First-principles data

Calculations on Ge on Si's site next to interstitial C in diamond cubic Si (space group Fd-3m) (charge -1, spin 1/2, about Cs symmetry, nucleus: C with 3 Si at 1.76 to 1.80 Å, part of the defect, 1.76 Å from the atom with the most spin) with DFT-HSE06 yield a Voronoi atomic spin population ρ of 0.014 electrons, an integrated s spin density inside the atomic PAW sphere of 0.001 electrons and a N_p↑ − N_p↓ in the atom's PAW sphere of 0.005 electrons.

With r2SCAN on HSE06 geometries, we obtain for Mg_{Si} in 4H-SiC (4H polytype, charge +1, spin 3/2, on the quasi-cubic site of Si, about C3v symmetry, nucleus: C with 3 Si at 1.86 Å and 1 Mg at 2.16 Å, with the most spin, mean of 4 alike) a Voronoi atomic spin population ρ of 0.426 electrons.